[RPBE at r2SCAN's lattice] diamond cubic silicon, Te–B complex (Te_Si–B_Si), charge +1, C3v symmetry, local vibrational mode: the only one, 2-fold degenerate: harmonic frequency calculated in the 64-atom host supercell with one k-point = 647 cm^-1
[PBEsol] hydroxylated α-cristobalite SiO2(101) (single silanols, 4.9 OH/nm²), band of the Mo-O stretch of O bonded to Mo and Si (mixed with the Si-O stretch of O bonded to Mo and Si; one mode per cell) at the reacting site before the step O-MoCl4* + H2O → O-MoCl3(OH)* + HCl (earlier: MoCl5 binds at O-H and loses Cl as HCl), 1.6 nm² cell (remark: such values missed their lab check in r2SCAN+rVV10): wave number (harmonic) = 953 cm^-1